Simulation summary

Crystal; Symmetry; Case; Method; Remark; Result; experiment
Y2CoNi4Si3; P-4m2; +2% uniaxial strain along [100]; SOGGA; -; computed band gap 0.00 eV; -
La3GeN2; I4/mmm, No. 139; -; WC; doubtful: it includes the strain energy of another functional's geometry; ΔE_f -1.17 eV/atom; -
V3Pd2Pt; P4/mmm; +1.6% uniaxial strain along [110]; TPSS; -; computed band gap 0.00 eV; -
Cu2In3Sn2; C2/m; -; optPBE-vdW; doubtful: it includes the strain energy of another functional's geometry; ΔE_f 0.10 eV/atom; -
MnS6F2; C2/m; spins alternating (110) planes; r²SCAN+rVV10; -; net magnetic moment μ 0.00 μB per atom; -
ruthenium(IV) oxide (RuO2); Pa-3, No. 205; -; WC; -; electronic DOS in a window of about ±0.4 eV centered on the Fermi energy 0.569 states/eV per atom; -
bromoform (CHBr3); P6_3, No. 173; -; mBEEF; doubtful; CBM effective mass 2.23 mₑ; -
indium gallium phosphide In2Ga5P7; R3m, No. 160; -; DFT-PBEsol; -; CBM effective mass 0.16 mₑ; -
zinc tin mercury sulfide Zn3SnHg2S6; P1, No. 1; under uniaxial strain of -3.6% in the [100] direction, other dimensions fixed; PET-OMAD-S (machine-learned potential); -; "strain energy 8.372 meV atom⁻¹; uniaxial stress (tension positive) -3.252 GPa"; -
NbCu2Al intermetallic; P4/mmm, No. 123; -; OFR2; -; ΔE_f -0.14 eV/atom; -
γ-MnS; P63mc; at 3 GPa; DFT-PBEsol; not the ground state; "electronic DOS in a window of about ±0.2 eV centered on the Fermi energy 0.697 states/eV per atom; mean Fermi speed 2.253 10⁵ m/s; spin polarisation of the electronic states near the Fermi level -40.06 %; largest single-site spin moment (m_max) 4.110 μ_B; magnetocrystalline anisotropy energy (positive for an easy axis) -0.007 meV atom⁻¹; magneto-crystalline anisotropy energy (MAE) per volume (positive values favour an easy axis) -0.056 MJ/m³"; MnS (wurtzite, P63mc) at ambient pressure: ordered moment = 5 μB (for Mn)
MnAuSe4; P2/m; spins up-up-down; DFT-HSE06; -; largest single-site spin moment (m_max) 3.723 μ_B; -
manganese copper antimonide Mn2Cu9Sb; P4/mmm, No. 123; -; DFT-r2SCAN; -; net magnetic moment μ 0.74 μB per atom; -
B2 TaRu; Pm-3m; -; DFT-r2SCAN; doubtful: two programs disagree under PBEsol; extinction coefficient k at 193 nm 3.303; -
SrGeP2O8; C2/m, No. 12; -2.4% isotropic strain within the (001) plane; DFT-r2SCAN; -; "median of the energy distribution of optical transitions 13.30 eV; strain energy 12.27 meV atom⁻¹; mean in-plane stress (negative in compression) -6.432 GPa"; -
Hf3Zr3VBi2; P-62m; -; r²SCAN+SOC; -; V/N 22.3 Å3/atom; -